DFT results

half-Heusler TiPtSn by HSE06 -> theoretical least direct gap 2.21 eV, theoretical band gap with spin-orbit coupling 1.27 eV, density 10.24 g/cm³, energy above competing phases -257 meV/atom
K3V3O8 (P-3m1) by r²SCAN+U with the gap of HSE06, with independent particles -> film's extinction coefficient k at 248 nm 0.30, film's refractive index n at 248 nm 2.26
Cs2K (I4/mmm) by r²SCAN with the coupling to phonons -> Sommerfeld coefficient γ in r2SCAN 8.64 mJ/(mol K²)
Nb3Te2 (I4/mmm) by r²SCAN+D4 -> magnetic moment 0.00 μB per atom
CdZnGe2As4 (I-4) by HSE06 -> theoretical least direct gap 0.71 eV, theoretical band gap with spin-orbit coupling 0.62 eV
Cu2ZnGeSe2S2 (C2) by harmonic phonons in HSE06 (as a correction to r²SCAN's) -> mean phonon frequency by HSE06 181 cm⁻¹, zero-point energy by HSE06 33.7 meV per atom, lowest phonon among the waves that double the cell (negative if imaginary) by HSE06 54 cm⁻¹, top of the phonon spectrum by HSE06 384 cm⁻¹
Nb3AlC2 (P63/mmc) by linear response in r²SCAN -> electron-phonon coupling λ 0.40
CaMnTi2O6 (P42mc) by r²SCAN+U -> formation energy -3.13 eV per atom